Computed values

Compound	Symmetry	Functional	Formation energy per atom [eV per atom]
Na2BaWF8	P-1	r2SCAN+U	-3.17
C2H24Co2N22O8	P-1	r2SCAN+rVV10	-0.30
C18H16O6	P-1	r2SCAN+rVV10	-0.27
Ta3VGa2C2	P3m1	r²SCAN	-0.57
C4H16B2N2	P-1	r2SCAN+rVV10	-0.22
Mn2Cu5Au5	C2/m	r²SCAN	-0.12
Cs2Sc2NpS6	C2/m	r2SCAN+rVV10	-2.00
WNi2Ir	I-4m2	r²SCAN	-0.18
Hf6Co7Ga16	Fm-3m	r²SCAN	-0.37
Ca2ZrNbN4	P2/m	r²SCAN	-1.57
AuInS2	P2/c	r²SCAN	-0.50
C5H5NO5S	P2_12_12_1	r2SCAN+rVV10	-0.46
Pd8Bi2As	C2/m	r²SCAN	-0.26
C16H17IN2O3	P-1	r2SCAN+rVV10	-0.21
MgRh6Cu	C2/m	r²SCAN	-0.10
HPOF2	Pbca	r2SCAN+rVV10	-2.01